crystal	space group	functional	remark	highest-frequency Γ mode without LO–TO splitting [cm^-1]
ZrSn3S7Se	No. 160	PET-OMat-S (machine-learned potential)	without LO-TO splitting	305